TiN (Fm-3m), ordered alloy with cobalt at a site fraction x = 1/8 on the titanium sublattice, neutral Ti7CoN8 cell of symmetry Fm-3m, in tension along [100], other stresses relaxed | DFT (PBEsol) (remark: not checked against measurements; earlier instabilities weren't tested; the pure host has one before its peak) | ideal tensile strength σ_ideal at the first Cauchy stress maximum 30.7 GPa | ε_eng at peak tensile stress 12.5 % | relative change in theoretical tensile strength σ_th vs. the pure host -13.7 %
GaN (P6₃mc), ordered alloy with magnesium at a site fraction x = 1/8 on the gallium sublattice, B4 parent lattice, cell formula Ga₇MgN₈, cell symmetry P3m1, total charge 0, tensile axis [0001], uniaxial stress conditions | RPBE (remark: not checked against measurements; earlier instabilities weren't tested) | ideal tensile strength σ_ideal at the first Cauchy stress maximum 24.7 GPa | ε_eng at peak tensile stress 12.5 % | relative change in theoretical tensile strength σ_th vs. the pure host -5.3 %
orthorhombic TiSi₂ (Cmcm), C49 structure, axes a < c < b, uniaxial tension along [001], other stresses relaxed | DFT (PBEsol) (remark: the same calculation in r2SCAN missed its lab check; in r2SCAN an instability sets in before the peak) | ideal tensile strength σ_ideal at the first Cauchy stress maximum 26.1 GPa
cubic NaCl (Fm-3m), under uniaxial tension along [100], all other stress components relaxed | HSE06 on r²SCAN geometries (remark: the same calculation in r2SCAN missed its lab check; in r2SCAN an instability sets in before the peak) | ideal tensile strength (ITS) estimate at the critical strain from r2SCAN 2.55 GPa
Ru (P6₃/mmc), ordered alloy with silicon at a site fraction x = 1/16 on the ruthenium sublattice, P-6m2 Ru₁₅Si cell, zero net charge, [0001] tensile loading, transverse and shear stresses relaxed | DFT (PBEsol) (remark: not checked against measurements; earlier instabilities weren't tested; the pure host has one before its peak) | ideal tensile strength σ_ideal at the first Cauchy stress maximum 38.3 GPa | ε_eng at peak tensile stress 11.2 % | relative change in theoretical tensile strength σ_th vs. the pure host -19.7 %
Ge (Fd-3m), ordered alloy with aluminum at a site fraction x = 1/16 on the germanium sublattice, F-43m Ge₁₅Al cell, zero net charge, [111] tensile loading, transverse and shear stresses relaxed | DFT (PBEsol) (remark: not checked against measurements; earlier instabilities weren't tested) | ideal tensile strength σ_ideal at the first Cauchy stress maximum 13.7 GPa | ε_eng at peak tensile stress 17.5 % | relative change in theoretical tensile strength σ_th vs. the pure host 1.0 %
cubic BeTe (F-43m), under uniaxial tension along [110], all other stress components relaxed | RPBE (remark: the same calculation in r2SCAN missed its lab check) | ideal tensile strength σ_ideal at the first Cauchy stress maximum 10.7 GPa
InP (F-43m), ordered alloy with gallium at a site fraction x = 1/8 on the indium sublattice, F-43m In₇GaP₈ cell, zero net charge, [111] tensile loading, transverse and shear stresses relaxed | HSE06 on r²SCAN geometries (remark: not checked against measurements; a rough estimate, from a coarse k-mesh; earlier instabilities weren't tested) | ideal tensile strength (ITS) estimate at the critical strain from r2SCAN 12.0 GPa
TiO2 (P42/mnm), rutile-type structure, in tension along [100], other stresses relaxed | DFT (PBEsol) (remark: the same calculation in r2SCAN missed its lab check; in r2SCAN an instability sets in before the peak) | ideal tensile strength σ_ideal at the first Cauchy stress maximum 32.3 GPa
tetragonal SiO₂ (P4₁2₁2), low cristobalite, [001] uniaxial tensile loading, transverse and shear stresses relaxed | DFT (PBEsol) (remark: the same calculation in r2SCAN missed its lab check; in r2SCAN an instability sets in before the peak) | ideal tensile strength σ_ideal at the first Cauchy stress maximum 54.6 GPa
tetragonal Ru₂Al₃ (I4/mmm), Os₂Al₃-type crystal, [110] tensile test, cell otherwise free to relax | RPBE (remark: the same calculation in r2SCAN missed its lab check; in r2SCAN an instability sets in before the peak) | ideal tensile strength σ_ideal at the first Cauchy stress maximum 29.3 GPa
fcc Cu Σ9 (221)[1-10] symmetric tilt GB, T = 0 K, tension ⊥ GB, fixed transverse cell, 80-site bicrystal, min. width 5.1 Å, GB–GB distance 12 Å, E_cut = 450 eV | DFT (PBEsol) (remark: not checked against measurements; usually a few % past an instability) | ideal tensile strength (maximum normal stress) 16.6 GPa